We ran r²SCAN+rVV10 on the etch step (*C)2(*CH)CH + H(g) → (*C)2CH2 + *CH• (H• breaking the C-C dimer bond) on dimerized diamond(100)-(2×1) surface with a full monolayer of H, one per dimer atom (1.01 nm^2 surface supercell) and found that its atomic charge of the reacting H atom at the transition state from Bader analysis is -0.08 e.